Computed values

trigonal Au<sub>5</sub>In<sub>8</sub>Rb<sub>2</sub> (space group P-3m1, No. 164)
functional: phonons alone in PBEsol, at 300 K, with spin-orbit coupling
ρ<sub>ph</sub>(300 K) with SOC: 31.75 μΩ cm
conduction-electron mean free path at 300 K with spin-orbit effects included: 9.7 nm

(11-20)-oriented trigonal AlAsO<sub>6</sub>Sn surface (space group P312, No. 149)
functional: r²SCAN
ionization potential (IP): 8.06 eV

AlN
functional: DD-RSH-CAM
computed band gap: 6.49 eV
observed: band gap 6.23 eV (300 K)

hexagonal ordered W<sub>0.75</sub>Mo<sub>0.25</sub>Os (space group P-6m2, No. 187)
functional: r²SCAN
density: 19.61 g/cc
cohesive energy: 7.62 eV/atom
DOS at E<sub>F</sub>: 0.712 per eV per atom

orthorhombic Al<sub>5</sub>Mn<sub>6</sub>Si<sub>6</sub> (space group Pmm2, No. 25)
functional: r2SCAN+rVV10
average volume per atom: 12.4 Å3/atom

trigonal AlCrF<sub>6</sub> (space group P312, No. 149)
functional: r2SCAN+U
heat of formation: -3.42 eV/atom

tetragonal GeIn<sub>2</sub>Se (space group I-42d, No. 122)
functional: G0W0 from r2SCAN (with r2SCAN's spin-orbit coupling added)
computed lowest direct energy gap at the G0W0 level including spin–orbit interaction: 0.22 eV
computed offset of the smallest direct gap above the band gap in G0W0 with SOC: 0.00 eV

Heusler GaLiPd<sub>2</sub> (space group Fm-3m, No. 225)
functional: r²SCAN
average volume per atom: 13.5 Å3/atom

rhombohedral CdF<sub>5</sub>Lu (space group R-3, No. 148)
functional: PBE0
remark: without LO-TO splitting
highest Γ-point phonon frequency: 531 cm^-1

monoclinic Ga<sub>2</sub>RbTe<sub>3</sub>Tl (space group C2/m, No. 12), temperature: 300
functional: Boltzmann equation in r2SCAN+rVV10
average lattice thermal conductivity at 300 K (r2SCAN+rVV10): 0.62 W/(m·K)
worst-direction phonon thermal conductivity k<sub>ph</sub> at 300 K (Boltzmann transport, r2SCAN): 0.44 W/(m·K)
κ<sub>L</sub> anisotropy (max/min) at 300 K from the r²SCAN phonon BTE: 2.08
mean phonon Γ/ω at 300 K (r2SCAN BTE): 5.08 %
coherence fraction κ<sub>C</sub>/(κ<sub>P</sub> + κ<sub>C</sub>) at 300 K from r2SCAN BTE calculations: 27.54 %

SmNiB4 (space group Cmmm)
functional: r²SCAN
heat of formation: -0.58 eV/atom

(20-1)-oriented monoclinic O<sub>44</sub>Sn<sub>23</sub> surface (space group P2/m, No. 10)
functional: r²SCAN
specific surface energy: 1.13 J m⁻²